α-mercury diiodide, +2.4% isotropic strain within the (001) plane / GW (G0W0 from PBE) / calculated band gap 1.91 eV [experiment: unstrained HgI2 (tetragonal (red), P42/nmc): band gap 2.1 eV (single crystal)]